Calculated properties

Compound & Symmetry & System & Functional & Remark & Formation energy with Fermi level in mid gap [eV] & Most stable charge with Fermi level in mid gap [e] \\
\hline
rhombohedral LaAlO3 & - & interstitial Cl, with the pure elements as reservoirs & rev-vdW-DF2 with HSE06 band edges & a lower state may be missing; the guest may have taken a host atom's site; not checked against measurements & 6.35 & 1 \\
rhombohedral Bi2Te3 & - & interstitial Au, with the pure elements as reservoirs & r2SCAN+rVV10 with HSE06 band edges & a lower state may be missing; not checked against measurements & 0.81 & 1 \\
ferroelectric LiTaO3 & R3c & Nb on Ta's site, with the pure elements as reservoirs & r2SCAN with HSE06 band edges & not checked against measurements & 0.77 & 0.00 \\
Ga7AlAs8 & F-43m & Al-site Zn, an ordered alloy, with the pure elements as reservoirs & r2SCAN with HSE06 band edges & not checked against measurements & 0.65 & -1 \\